Simulation summary

formula & space group & system & method & remark & result \\
\hline
gaseous GaMe(hfac)⁻ & - & triplet, anion of: (hexafluoroacetylacetonato)(methyl)gallium & r²SCAN-D4//ωB97X-D3(BJ) & the singlet is spin-contaminated, so the true gap is probably about twice this; a ground state's spin is unsure & ΔE(triplet → singlet) excluding zero-point energy 0.03 eV \\
amorphous TiO2 with 4.1 OH per nm² & - & reaction O-H* + Ru(EtCp)(dmpd) → O-Ru(dmpd)* + EtCpH (Ru(EtCp)(dmpd) = (2,4-dimethylpentadienyl)(ethylcyclopentadienyl)ruthenium), 1.46 nm² cell, gas at 10 Pa & transition-state theory on HSE06-D3(BJ)//r²SCAN+rVV10 & r2SCAN+rVV10 missed its lab check on sticking probabilities; one patch of a glass that a learned potential made; the product can fall back, so it assumes a further step that takes 1 s; with estimated vibrations & log10 of the net rate per site in s⁻¹ at 150 °C, for this reaction in the absence of competing ones -14.5; log10 of the net rate per site in s⁻¹ at 250 °C, for this reaction in the absence of competing ones -11.2; log10 of the net rate per site in s⁻¹ at 350 °C, for this reaction in the absence of competing ones -8.3; log10 of the net rate per site in s⁻¹ at 450 °C, for this reaction in the absence of competing ones -7.1 \\
pristine am-InGaZnO₄ surface & - & surface O atom (bonded to Ga, and to Mo of the adsorbate; 0.3 Å above the adsorbate-free surface's top heavy atom) beside reacted MoO2Cl2 (split into ClMoO2 (on Ga and O) and Cl (on Zn)), coverage = 0.86/nm2 & PBEsol ΔSCF on r²SCAN+rVV10 geometries & its lab check passed, but had no case like this; one small patch, and a learned potential made the glass; other products may be lower; less sure, as electrons probably drifted into a level that the hole pulls down & O 1s binding energy (referenced to the vacuum level of the adsorbate-free surface, calibrated to one measured line) 537.91 eV; O 1s relative binding energy (substrate line set to zero) 1.82 eV \\
fluorinated m-ZrO₂(1̄11) with 18.0 F/nm² & - & reaction Zr* + 4 F* + 4 H2(g) → Zr vacancy + ZrH4(g) + 4 HF(g) at a top Zr atom (originally bonded to already come out onto the surface, 6.4 Å from its site, and has 6 F), surface: rebuilt, cell area: 1.33 nm² & r²SCAN+rVV10 & this method missed its lab check on which materials etch; the surface has many rebuilt forms, and lower ones may exist; the surface is metastable, as it has a lower form & overall reaction energy per atom removed 12.22 eV \\
bixbyite In2O3 & Ia-3 & vacancy of In, charge 0, spin 1/2, on the In site with 6 O at a mean 2.19 Å, about C2 symmetry, nucleus: In with 6 O at 2.13 to 2.47 Å, 2.47 Å from the atom with the most spin, mean of 2 alike & r²SCAN on HSE06 geometries & - & quadrupolar coupling constant C_Q of ¹¹⁵In 202 MHz; local spin population from Voronoi analysis -0.002 electrons \\
hydroxylated monoclinic HfO2(-111), with 2.3 terminal OH and 2.3 bridging OH per nm² & - & gain peak (mostly the symmetric C-H stretch of CH3 bonded to N; the lower in wavenumber of 2 such) in the infrared difference spectrum (after less before, reacting groups only, field normal to the surface, 20 cm-1 line width) of the step O-H* + SiMe2(NMe2)2 → O-SiMe2(NMe2)* + HNMe2, 1.3 nm² cell & r²SCAN+rVV10 & such values missed their lab check in r2SCAN+rVV10; the product may have lower forms & harmonic frequency 2984 1/cm \\
a Si dangling bond (backed by two Si and one O) near the interface of SiO2 on Si(001) & - & 1.2 Å into the Si from interface 1, total charge 0, reaction: Si• + H2O → Si-OH + H & r²SCAN+rVV10 & one path at one site in one model; the released atom ends up bonded, not free; an end point may not be fully relaxed; more than one step, with one saddle converged; not checked against measurements & reverse barrier 1.27 eV \\
CoSi & P2₁3, no. 198 & unsupported 1.1-nm-thick nanosheet with (100) faces, made, 20-atomic-layer slab, Co/Si termination on both sides, each cut 1.32 Å above the adjacent Co/Si layer & PBEsol on rescaled r²SCAN geometries & functionals differ widely on its moments & largest local magnetic moment on any atom 0.23 Bohr magnetons; min. on-site moment μ_min (negative if antiparallel to μ_max) -0.06 Bohr magnetons; summed site magnetic moments Σm_i per 20-atom cell 0.17 Bohr magnetons \\
the gas-phase reaction Ga(NMe2)(OiPr)2 → Ga(OiPr)2 + NMe2 & - & - & PBE0-D3(BJ) & not checked against measurements & bond dissociation enthalpy at 298 K 287.1 kJ/mol; reaction entropy ΔS_r (298 K, 1 bar) 186 J/(mol K) \\
Ba:Hf₀.₅Zr₀.₅O₂ in the antipolar Pbca phase, 9.38 cation% Ba, with compensating V_O on 4.69% of O sites & - & zero external stress, random alloy modelled by one Zr₁₅Hf₁₄Ba₃O₆₁ SQS & PBEsol & not checked against measurements & min(a_pc, b_pc, c_pc) 5.072 angstrom; intermediate pseudocubic lattice parameter 5.141 angstrom; pseudocubic long-axis length 5.271 angstrom \\
TiCl adsorbed on silicon-terminated C54-TiSi₂(111) after deposition of 8.8 at./nm² of silicon & - & lateral cell area: 1.36 nm² & optB88-vdW//rev-vdW-DF2 & the same calculation in rev-vdW-DF2 missed its lab check on clean surfaces & formation energy with Ti(s), HCl(g) and H₂(g) as reference states -2.51 eV; weakening of adsorption relative to the clean surface (positive if weaker) -0.05 eV \\
a-InGaZnO (In:Ga:Zn = 1:3:6) & - & O atom (neighbours Zn at 1.90 Å (which has 4 O), Zn at 1.91 Å (4 O), In at 2.00 Å (4 O); 3.73 Å from the defect) at an O vacancy (charge +2; the missing O was bonded to 1 Ga and 2 Zn; nearest metals Ga at 1.8 Å, Zn at 2.6 Å, Zn at 3.0 Å, Zn at 3.3 Å and Zn at 3.5 Å) & r²SCAN & such values missed their lab check; a learned potential made the glass; includes a lasting rearrangement of the glass & ¹⁷O quadrupole coupling constant (C_Q) 5.57 MHz; asymmetry parameter η of the electric field gradient tensor 0.46 \\
Ta(C₂H₄)F₄(ads) → TaF₄(ads) + C₂H₄(ads) on Al₃Ta(110) with Al termination & - & - & r²SCAN+rVV10//rev-vdW-DF2 & the same calculation in rev-vdW-DF2 missed its lab check & forward activation barrier from the adsorbed reactant 0.90 eV \\
diamond cubic Si & - & pair made of a substitutional Sb atom and interstitial H, spin-polarized, total moment 0 μB at charge state +2 and 1 μB at charge state +1 & HSE06 & one charge is never the lowest (negative U); the pair isn't bound at some charges; such barriers missed their lab check, and real ones can be far lower & Marcus barrier for electron capture in charge state +2 0.71 eV; classical hole capture barrier at charge +1 from the configuration coordinate diagram 2.10 eV; nonradiative hole capture barrier in the Marcus approximation, charge state +1 before capture 1.37 eV \\
interstitial H in amorphous In-Ga-Zn-O with an In:Ga:Zn atomic ratio of 1:1:2 & - & mean over 7 sites with 2 Zn around the site, Fermi level at the conduction band minimum, against ½H2 & HSE06 & a learned potential made the glass; not checked against measurements & DFE in charge state -1 (hydride only in charge state -1) 0.93 eV \\
α-cristobalite SiO₂(101) surface with 4.9 Cl atoms per nm² & - & butanethiol adsorbed, supercell area 1.63 nm², p_gas = 10 Pa & transition-state theory on rev-vdW-DF2//r²SCAN+rVV10 & not checked against measurements & base-10 logarithm of the equilibrium fractional coverage of the intact adsorbate at 250 °C, without reactions -10.0 \\
gaseous GeMe3(CF3) & - & name: trimethyl(trifluoromethyl)germane & ωB97M-V//ωB97X-D3(BJ) & - & cation relaxation energy (E_relaxed − E_neutral geometry) -1.33 eV \\
wurtzite ZnO & - & Mn substitutional on Zn, charge +1, spin 2, about Cs symmetry, nucleus: Zn with 4 O at 1.95 to 2.00 Å, 3.32 Å from the atom with the most spin, mean of 2 alike & HSE06 & - & quadrupole coupling constant of ⁶⁷Zn 11.1 MHz; η_Q 0.31; local spin population from Voronoi analysis 0.007 electrons; l = 0 projected spin population in the atom's PAW sphere 0.002 electrons; p-projected spin magnetization within the atom's PAW sphere 0.003 electrons; atomic d spin population ρ_d (PAW sphere) 0.002 electrons \\
gas-phase dissociation Hdmamp → CH3C(CH2)(CH3)OH + NMe2 & - & parent molecule: 1-dimethylamino-2-methyl-2-propanol & ωB97M-V//ωB97X-D3(BJ) & not checked against measurements & bond dissociation energy (BDE) at 0 K 3.37 eV \\
Mo(110) surface reaction step MoO₂Cl₂(s) + AlH₂(s) → AlH₂Cl(s) + MoO₂Cl(s), with (s) denoting an adsorbed surface species & - & - & RPBE//rev-vdW-DF2 & this method puts whole depositions too far uphill & ΔE_rxn (species adsorbed separately) -0.56 eV \\
Mg + Si system (two neutral atoms in free space) & - & lowest-lying state found, measured from the free-atom dissociation limit & scalar-relativistic ωB97M-V & not checked against measurements & interatomic potential energy U(r) at r = 1.4 Å 13.06 eV; interatomic potential energy U(r) at r = 1.5 Å 9.552 eV; interatomic potential energy U(r) at r = 1.6 Å 6.634 eV; interatomic potential energy U(r) at r = 1.8 Å 2.727 eV; interatomic potential energy U(r) at r = 2 Å 0.636 eV; interatomic potential energy U(r) at r = 2.2 Å -0.359 eV \\
polar orthorhombic (Pca21) ZrO2 with Ti on 6.25% of the cation sites & - & (001) film at +2% biaxial strain, one quasi-random Zr30Ti2O64 cell & r²SCAN+rVV10 & - & average QTAIM atomic charge of Ti 2.35 e; average QTAIM atomic charge of Zr 2.69 e; average QTAIM atomic charge of O -1.34 e \\
reaction in which H₂O₂ oxidizes the Si-Si bond of the silicon model cluster SiF₃-Si(SiH₃)₃ in water & - & 1 M etchant, +3 explicit H2O, multi-step oxidation & ωB97M-V/C-PCM//B3LYP-D4 & this method missed its lab check & ΔG‡(25 °C, largest rise from reactants or any earlier minimum) 68.1 kJ/mol; log10 k (Eyring, per bond, k in s⁻¹, 25 °C, 1 M etchant) 0.9 \\
Al₂O₃/Al₀.₂₅Ga₀.₇₅N(0001) interface & - & mean line of the regular Ga atoms inside the Al0.25Ga0.75N in a stack & PBEsol on HSE06 geometries & one small model of the interface; the glass has partly ordered & RMS deviation of per-atom initial-state Ga 2p shifts from their mean 0.05 eV \\